| compound | case | theory | remark | Δz above the uppermost heavy atom of the adsorbate-free surface [Å] |
|---|---|---|---|---|
| α-cristobalite SiO₂(101) surface with 4.9 single silanol groups per nm² | C atom (in C12H14O3Y; bonded to 3 C and Y; C-C 1.41 to 1.49 Å, C-Y 2.71 Å) of the adsorbed product of the step O-Y(MeCp)2* + O3 → O-Y(MeCp)(MeCpO3)* (earlier: Y(MeCp)3 binds at O-H and loses MeCp as MeCpH), coverage 0.61 per nm² | r2SCAN+rVV10 | the product may have lower forms | 3.3 |
| pristine (001) facet of m-ZrO₂ | O atom (in ClMoO2; bonded to Mo, and to Zr of the surface; O-Mo 1.78 Å, O-surface Zr 2.14 Å) of reacted MoO2Cl2 (split into ClMoO2 (on O and Zr) and Cl (on Zr)), coverage 0.93 per nm² | r2SCAN+rVV10 | the surface is metastable, as it has a lower form; other products may be lower | 0.3 |
| bare (110)-oriented surface of rutile-structured TiO₂ | Cl atom (in Cl3Si; bonded to Si; Cl-Si 2.05 Å; one of 2 alike) of the adsorbed product of the step Si2Cl6 → SiCl3* + SiCl3* (SiCl3 = trichlorosilyl), coverage 0.87 per nm² | r2SCAN+rVV10 | the product may have lower forms | 2.6 |